Simulation summary

Ge₆Ni₆P (Pmn2₁, orthorhombic); r2SCAN; enthalpy of formation: -0.2 eV per atom
NaBa8Cu3(AsO4)7(SO4) (P1); r2SCAN+U (remark: the magnetic order is undecided); net spin moment: 0.0 μB/atom
Tc₃W (P6₃/mmc, hexagonal), (0001) slab; r2SCAN; work function φ: 4.7 eV
hexagonal Laves phase Al₂Zr, (101̄2) slab; r2SCAN; surface energy γ: 1.9 J m-2